Computed values

Co2Ni4Cu in R-3m / r2SCAN meta-GGA / optical absorption per unit volume of a small spherical particle in water between 400 and 700 nm: 14 μm²/μm³ / optical absorption per unit volume of a small spherical particle in water between 700 and 1350 nm: 3.4 μm²/μm³
ZrNi₂Rh in P4/mmm, No. 123 / r2SCAN meta-GGA / optical absorption per unit volume of a small spherical particle in water between 400 and 700 nm: 7.0 μm²/μm³ / optical absorption per unit volume of a small spherical particle in water between 700 and 1350 nm: 2.9 μm²/μm³
Ba₂RhO₄ in I4/mmm, No. 139 / r2SCAN meta-GGA / optical absorption per unit volume of a small spherical particle in water between 400 and 700 nm: 14 μm²/μm³ / optical absorption per unit volume of a small spherical particle in water between 700 and 1350 nm: 12 μm²/μm³
PdAgAu in C2/m / r2SCAN meta-GGA / optical absorption per unit volume of a small spherical particle in water between 400 and 700 nm: 21 μm²/μm³ / optical absorption per unit volume of a small spherical particle in water between 700 and 1350 nm: 5.6 μm²/μm³
SrPd2AsP in I4/mmm / r2SCAN meta-GGA / optical absorption per unit volume of a small spherical particle in water between 400 and 700 nm: 25 μm²/μm³ / optical absorption per unit volume of a small spherical particle in water between 700 and 1350 nm: 8.1 μm²/μm³
Mg₆Ag₂Zn in Immm, No. 71 / r2SCAN meta-GGA / optical absorption per unit volume of a small spherical particle in water between 400 and 700 nm: 7.7 μm²/μm³ / optical absorption per unit volume of a small spherical particle in water between 700 and 1350 nm: 1.9 μm²/μm³
TiNb₂Mo in P4/mmm, No. 123 / r2SCAN meta-GGA / optical absorption per unit volume of a small spherical particle in water between 400 and 700 nm: 12 μm²/μm³ / optical absorption per unit volume of a small spherical particle in water between 700 and 1350 nm: 4.4 μm²/μm³
WAl12 in Im-3 / r2SCAN meta-GGA / optical absorption per unit volume of a small spherical particle in water between 400 and 700 nm: 7.1 μm²/μm³ / optical absorption per unit volume of a small spherical particle in water between 700 and 1350 nm: 2.3 μm²/μm³